DFT results

At the DFT (r2SCAN) level, strontium replacing zirconium complexed with nitrogen replacing oxygen (Sr_{Zr}–N_{O}) in monoclinic zirconium dioxide (space group P2₁/c, no. 14) (remark: N_O–Sr_Zr(+5) may not be converged) shows a transition level above valence band (+5/+3) of -0.37 eV. According to DD-RSH-CAM, interstitial H in SbSiTe3 (space group R-3) (remark: further charges may be stable) has a transition level above valence band (+1/-1) of 0.10 eV and a transition level below conduction band (+1/-1) of 0.79 eV. According to hybrid DFT (HSE06), a vacancy on the titanium sublattice (V_{Ti}) in In₂TiO₅ (indium titanate) (space group Pnma, no. 62) has a transition level above valence band (+4/+3) of 0.53 eV. According to hybrid DFT (HSE06), interstitial As in Al2AsP (space group P-4m2) (remark: further charges may be stable) has a transition level above valence band (+3/+1) of 0.18 eV, a transition level above valence band (+1/0) of 1.12 eV, a transition level below conduction band (+1/0) of 0.80 eV, a transition level above valence band (0/-1) of 1.17 eV and a transition level below conduction band (0/-1) of 0.75 eV. At the DFT (r2SCAN) level, nickel in an interstitial position (Niᵢ) in amorphous tantalum-oxygen (28.6 at.% Ta and 71.4 at.% O) (mean over sites) (remark: the same calculation in HSE06 failed its lab check; a learned potential made the glass) shows a transition level above valence band (+4/+3) of 0.16 eV and a transition level above valence band (+4/+2) of 0.34 eV. At the r2SCAN with HSE06 band edges level, Hf vacancy in HfO2 (space group Pca21) shows a transition level above valence band (-1/-3) of 1.73 eV and a transition level below conduction band (-1/-3) of 4.35 eV. At the hybrid DFT (HSE06) level, Al vacancy in InGaAlSb3 (space group Imm2) shows a transition level above valence band (+1/-2) of 0.43 eV, a transition level below conduction band (+1/-2) of 0.51 eV, a transition level above valence band (-2/-3) of 0.70 eV and a transition level below conduction band (-2/-3) of 0.24 eV. According to hybrid DFT (HSE06), interstitial Rh in RhSbS3 (space group Pnma) has a transition level above valence band (+3/+2) of 0.36 eV, a transition level below conduction band (+3/+2) of 0.88 eV, a transition level above valence band (0/-1) of 0.64 eV and a transition level below conduction band (0/-1) of 0.60 eV. According to hybrid DFT (HSE06), a vacancy on the holmium sublattice (V_{Ho}) in holmium molybdenum boride (HoMoB₄) (space group Pbam, no. 55) (remark: 4f levels left out) has a transition level above valence band (-2/-3) of 0.38 eV and a transition level below conduction band (-2/-3) of 0.13 eV. According to hybrid DFT (HSE06), lithium replacing cadmium (Li_{Cd}) in CdGa₄As₄Se (space group R3m, no. 160) has a transition level above valence band (0/-1) of 0.04 eV and a transition level below conduction band (0/-1) of 1.07 eV. At the DD-RSH-CAM level, a vacancy on the sulfur sublattice (V_{S}) in Cu₂Al₂Te₃S (space group C2, no. 5) shows a transition level above valence band (0/-1) of 1.58 eV, a transition level below conduction band (0/-1) of 0.89 eV, a transition level above valence band (-1/-2) of 1.96 eV and a transition level below conduction band (-1/-2) of 0.51 eV. According to r2SCAN with HSE06 band edges, a vacancy on the strontium sublattice (V_{Sr}) in double perovskite Sr₂InNbO₆ (space group P2₁/c, no. 14) has a transition level above valence band (+2/+1) of 0.77 eV. At the hybrid DFT (HSE06) level, Cl on S's site in 1T-PtS2 (space group P-3m1) (remark: further charges may be stable) shows a transition level above valence band (+1/0) of 0.74 eV and a transition level below conduction band (+1/0) of 0.48 eV. At the DD-RSH-CAM level, O on Sb's site in AlSb (space group F-43m) (remark: further charges may be stable) shows a transition level above valence band (+1/-1) of 0.73 eV and a transition level below conduction band (+1/-1) of 1.08 eV. At the r2SCAN with HSE06 band edges level, a boron interstitial (Bᵢ) in chalcopyrite CuBS₂ (remark: further charges may be stable) shows a transition level above valence band (+1/-1) of 1.67 eV and a transition level below conduction band (+1/-1) of 1.09 eV. According to DD-RSH-CAM, sulfur replacing phosphorus (S_{P}) in calcium iridium phosphide (CaIr₂P₂) (space group P3₂21, no. 154) (remark: further charges may be stable) has a transition level above valence band (+1/-1) of 0.49 eV and a transition level below conduction band (+1/-1) of 0.10 eV. At the r2SCAN with HSE06 band edges level, iron replacing zinc (Fe_{Zn}) in calcium zinc oxide (Ca₂ZnO₃) (space group Cmc2₁, no. 36) (remark: further charges may be stable) shows a transition level above valence band (+2/+1) of 0.71 eV. According to r2SCAN with HSE06 band edges, neodymium replacing sodium (Nd_{Na}) in rubidium sodium aluminum fluoride (Rb₂NaAl₆F₂₁) (space group C2, no. 5) (remark: further charges may be stable; By its imaginary polar vibration the perfect crystal would distort at 0 K, and these numbers are for the undistorted form; 4f levels left out) has a transition level above valence band (+1/0) of 9.20 eV and a transition level below conduction band (+1/0) of 0.36 eV. At the hybrid DFT (HSE06) level, an oxygen interstitial (Oᵢ) in Al₂Si₂O₇ (space group C2/c, no. 15) shows a transition level above valence band (+2/+1) of 0.51 eV and a transition level below conduction band (+2/+1) of 6.67 eV. At the hybrid DFT (HSE06) level, a vacancy on the selenium sublattice (V_{Se}) in bismuth rhodium selenide (BiRhSe) (space group P2₁3, no. 198) shows a transition level above valence band (+2/+1) of 0.13 eV, a transition level below conduction band (+2/+1) of 0.57 eV, a transition level above valence band (+1/0) of 0.17 eV and a transition level below conduction band (+1/0) of 0.54 eV. At the r2SCAN with HSE06 band edges level, tungsten replacing tantalum (W_{Ta}) in M-type holmium tantalate (remark: further charges may be stable; 4f levels left out) shows a transition level above valence band (+1/0) of 3.99 eV, a transition level below conduction band (+1/0) of 1.73 eV, a transition level above valence band (0/-1) of 4.71 eV, a transition level below conduction band (0/-1) of 1.01 eV, a transition level above valence band (-1/-3) of 5.45 eV and a transition level below conduction band (-1/-3) of 0.27 eV. According to hybrid DFT (HSE06), sulfur on the gallium site (S_{Ga}) in Cu₂GaBS₄ (space group I-4, no. 82) has a transition level above valence band (+1/0) of 0.48 eV. At the DFT (r2SCAN) level, nitrogen on the oxygen site (N_{O}) in amorphous aluminum-nitrogen-oxygen (42.9 at.% Al, 14.3 at.% N and 42.9 at.% O) (mean over sites) (remark: the same calculation in HSE06 failed its lab check in oxides; a learned potential made the glass) shows a transition level above valence band (0/-1) of 0.97 eV. At the r2SCAN with HSE06 band edges level, a vacancy on the magnesium sublattice (V_{Mg}) in MgNH (magnesium imide) (space group P6/m, no. 175) (site 6j at 0.07 0.43 0) shows a transition level above valence band (-1/-2) of 2.53 eV and a transition level below conduction band (-1/-2) of 0.98 eV.